RhGaAl [I4mm] by DFT (r2SCAN) => interband ε2 (3 eV) 17, interband ε2 (5 eV) 13